DFT results

Task: estimate the PET-OMAD-S (machine-learned potential) result for Y₂IrSi₂ [P4/mbm] (remark: without LO-TO splitting).
Answer: highest zone-center phonon 402 cm⁻¹